* B segregated at the Σ3 (112)[1-10] symmetric tilt grain boundary in fcc Ir, areal solute density 1/0.72 nm⁻²: r²SCAN (remark: this method missed its lab check) lowest segregation energy, referenced to an interstitial site in bulk Ir (negative values favour segregation) -1.60 eV
* H at the Ir(111)/TaN(0001) coincidence interface with Ta-terminated WC-type TaN, solute coverage 1 atom per 1.02 nm², 16:13 coincidence cell, 13.9° rotation, TaN strained 2.7% and 2.7%: r²SCAN (remark: not checked against measurements; an idealized interface, with no sites tried inside the TaN) lowest segregation energy, referenced to an interstitial site in bulk Ir (negative values favour segregation) -1.33 eV
* interfacial H at coincident Ir(111)/TiN(001), solute at the most stable interstitial site, one per 1.02 nm², 16:11 coincidence cell, 4.3° rotation, TiN strained by 3.6% and 0.3%: r²SCAN (remark: not checked against measurements; an idealized interface, with no sites tried inside the TiN) segregation energy relative to an interstitial site in bulk Ir (negative = favorable segregation) -0.80 eV
* carbon at the coherent Ir(111)//Ru(0001) interphase boundary, lowest-energy interstitial site, 1 solute atom per 0.77 nm², 1:1 surface-cell match, 0° rotation, Ru strains of 0.5% and 0.5%: r²SCAN (remark: not checked against measurements; an idealized interface, with no sites tried inside the Ru) segregation energy relative to an interstitial site in bulk Ir (negative = favorable segregation) -0.50 eV